{"formula": "Al(CH3)ClI adsorbate on the Al/Sc-terminated Al3Sc(111) facet", "xc": "rev-vdW-DF2", "remark": "some starts fell apart, so it may be short-lived", "shortest bond from adsorbate Al to surface Al [Å]": 2.63, "shortest Al–Sc bond length between adsorbate and surface [Å]": 3.11, "shortest Cl–Sc bond length between adsorbate and surface [Å]": 2.63, "shortest I–Sc bond length between adsorbate and surface [Å]": 3.06, "shortest I–Al bond length between adsorbate and surface [Å]": 3.17, "d(Al–C) in the adsorbate [Å]": 1.96}
{"formula": "Al(CH3CH(CH2)CH3)(iPr-amd) adsorbed on Al-terminated θ-CuAl2(001)", "case": "iPr-amd: N,N'-diisopropylacetamidinate", "xc": "rev-vdW-DF2", "shortest bond from adsorbate Al to surface Al [Å]": 2.57, "shortest C–Al bond length between adsorbate and surface [Å]": 2.10, "shortest N–Al bond length between adsorbate and surface [Å]": 2.01, "r_max(Al–C), adsorbate-internal bonds [Å]": 2.52, "max. C-C bond length (adsorbate) [Å]": 1.54, "r_max(Al–N), adsorbate-internal bonds [Å]": 1.99}
{"formula": "AlH2/RuAl(100) (Al-terminated)", "xc": "rev-vdW-DF2", "shortest bond from adsorbate Al to surface Al [Å]": 2.73, "shortest Al–Ru bond length between adsorbate and surface [Å]": 3.01, "shortest H–Al bond length between adsorbate and surface [Å]": 1.77, "d(Al–H) in the adsorbate [Å]": 1.76}
{"formula": "Al(N(CH3)2)(CH3)2/γ-TiAl(110) (Al termination)", "xc": "rev-vdW-DF2", "remark": "some starts fell apart, so it may be short-lived", "shortest bond from adsorbate Al to surface Al [Å]": 2.61, "shortest Al–Ti bond length between adsorbate and surface [Å]": 2.97, "shortest C–Al bond length between adsorbate and surface [Å]": 2.29, "shortest N–Al bond length between adsorbate and surface [Å]": 1.99, "r_max(Al–C), adsorbate-internal bonds [Å]": 2.14, "d(Al–N) in the adsorbate [Å]": 2.01}
{"formula": "AlHI2 adsorbed on Al-terminated Al3Ti(110)", "xc": "rev-vdW-DF2", "shortest bond from adsorbate Al to surface Al [Å]": 2.64, "shortest Al–Ti bond length between adsorbate and surface [Å]": 2.67, "shortest H–Al bond length between adsorbate and surface [Å]": 1.75, "shortest I–Al bond length between adsorbate and surface [Å]": 2.90, "d(Al–H) in the adsorbate [Å]": 1.79, "d(Al–I) in the adsorbate [Å]": 2.69}
{"formula": "Al(CH3)2 adsorbed on Al/Ni-terminated NiAl(110) precovered with 12.8 Al per nm²", "case": "0.94 nm² cell", "xc": "rev-vdW-DF2", "remark": "an adsorbed state may be short-lived", "shortest bond from adsorbate Al to surface Al [Å]": 2.73, "d(Al–C) in the adsorbate [Å]": 1.97, "d(C–H) in the adsorbate [Å]": 1.10}
{"formula": "Al(C2H5)2Br adsorbed on Al-terminated Al3Ta(110)", "xc": "rev-vdW-DF2", "remark": "some starts fell apart, so it may be short-lived", "shortest bond from adsorbate Al to surface Al [Å]": 2.72, "shortest Al–Ta bond length between adsorbate and surface [Å]": 2.76, "shortest Br–Al bond length between adsorbate and surface [Å]": 2.56, "shortest C–Al bond length between adsorbate and surface [Å]": 2.12, "d(Al–Br) in the adsorbate [Å]": 2.57, "r_max(Al–C), adsorbate-internal bonds [Å]": 2.46}